Calculated properties

- Ti<sub>11</sub>NiO<sub>24</sub> [Pmma]: r²SCAN+U energy of formation -3.06 eV/atom